First-principles data

Within DFT-r2SCAN, B2 ScAg (Pm-3m) is found to have a r2SCAN resistivity of a square wire of width 8 nm at room temperature, including any spin-orbit correction of 27.2 μΩ-cm, a τ_Drude (300 K, r2SCAN, SOC-corrected where applicable) of 8.3 fs, a Ziman resistivity ρ_e-ph at T = 77 K (r²SCAN plus SOC correction, if any) of 4.23 μΩ-cm, an ω_p (r2SCAN + SOC correction, if any) of 5.37 eV, a temperature coefficient of the phonon-limited resistivity at room temperature of 0.346 % per K and a ρ_max/ρ_min over directions (r2SCAN, SOC-corrected where applicable) of 1.00.

MnFe4 (Fmmm) was studied in r2SCAN+DMFT at 600 K with a fixed double counting, paramagnetic, with an assumed rate for phonons, where its ρ_DMFT(600 K) equals 73 μΩ-cm and its DMFT Seebeck coefficient at 600 K equals -0.4 μV/K.

Within a thermal average over PBEsol's bands (fitted to HSE06's, with spin-orbit coupling), Ag2GeS3 (Cc) is found to have an electron conductivity effective mass of 0.21 m0.

Within HSE06 with independent particles, at long wavelengths, AgIn2AsS2 (I-4m2) is found to have a Δn(ω→0) (IPA on HSE06 bands) of 0.014 and a n(0) (HSE06, IPA) of 2.64.

CdSnGeAsP (Pm) was studied in DFT-HSE06, where its volume per atom equals 24.2 A^3/atom.

Within DFT-HSE06, Sr9Pb3O2 (P-3m1) is found to have a computed direct gap E_g^dir of 0.33 eV.

Within r2SCAN+rVV10, from the Fermi surface, Au3Tl2Te2 (I2_13) is found to have a mean plasma frequency of 3.22 eV.

Within r2SCAN+rVV10, Ba2RhAu (Amm2) is found to have a net magnetic moment μ of 0.00 μ_B/atom.

ZrW2O8 (C2/c) was studied in DFT-r2SCAN, where its maximum directional lattice thermal conductivity at room temperature from the Boltzmann transport equation with r2SCAN equals 2.48 W/m-K.

Sr3CdO4 (Pm-3m) was studied in HSE06 with spin-orbit coupling where it matters, averaged at 300 K, over all directions, where its average effective mass of holes with the HSE06 hybrid functional equals 0.92 m0.

L12 LaPd3 (Pm-3m) (start: r²SCAN) was studied in G₀W₀@r2SCAN, where its quasiparticle residue Z_F at the Fermi surface in G₀W₀ starting from r2SCAN equals 0.72, its G0W0 band narrowing at the Fermi level (r2SCAN starting point) equals 10 % and its width of the occupied bands in r²SCAN-based single-shot GW equals 5.45 eV.

Within DFT-HSE06, ordered Sn0.5Ge0.5O2 (I4_1md) is found to have a computed direct gap E_g^dir of 3.13 eV.

Within DFT-r2SCAN, Ba2MnZn2Sb2O2 (I4/mmm) is found to have a volume per atom of 21.6 A^3/atom.

Ac5Pt2O12 (C2/m) was studied in DFT-HSE06, where its computed electronic band gap equals 0.45 eV.

Within DFT-r2SCAN, the (-111) surface of Gd3AlO6 (P-1) is found to have an ionization energy of 5.22 eV.

Within DFT-r2SCAN, Fe5Co4(112) (I4/mmm) is found to have a work function Φ of 4.61 eV.

Sc2NiP (Amm2) was studied in DFT-r2SCAN, where its r2SCAN resistivity of a square wire of width 8 nm at room temperature, including any spin-orbit correction equals 33.4 μΩ-cm, its τ_Drude (300 K, r2SCAN, SOC-corrected where applicable) equals 11.4 fs, its Ziman resistivity ρ_e-ph at T = 77 K (r²SCAN plus SOC correction, if any) equals 6.60 μΩ-cm, its ω_p (r2SCAN + SOC correction, if any) equals 3.00 eV, its temperature coefficient of the phonon-limited resistivity at room temperature (r2SCAN, with any spin-orbit correction) equals 0.372 % per K and its ρ_max/ρ_min over directions (r2SCAN, SOC-corrected where applicable) equals 3.47.

Within r2SCAN, for the best-conducting or the mean polarisation, NbSe5 (C2/m) (remark: above a zero of ε1 at 7.75 eV that is too damped to count) is found to have an E_pl of the lowest plasmon mode (best-conducting or average polarization) of 19.87 eV.

Mg2ZrSn (P4/nmm) was studied in r2SCAN, for the best-conducting or the mean polarisation, where its E_pl of the lowest plasmon mode (best-conducting or average polarization) equals 13.81 eV.

Al2BiAs (I-42d) was studied in r2SCAN+rVV10, where its maximum directional lattice thermal conductivity at room temperature from the Boltzmann transport equation with r2SCAN equals 20.37 W/m-K.

Within DFT-r2SCAN, ferroelectric NaNO2(110) is found to have a surface energy σ of 0.17 J/m2.

Within DFT-r2SCAN, Mn2Ga3 (P4/m) is found to have a maximum magnetic moment on an individual atom of 3.42 μ_B, a μ_0M of 0.00 T, a magnitude of the spin polarisation of the Fermi-level density of states of 0.00 % and a magnetic energy difference ΔE = E_other − E_FM (lowest-energy other order) of -84 meV per magnetic atom.

Li6TlIn3 (P21/m) was studied in DFT-r2SCAN, where its volume per atom equals 18.9 A^3/atom.

Within perturbation theory (r2SCAN), beta-CdP2 (P4_32_12) is found to have an ε_∞ used in AMSET of 8.9.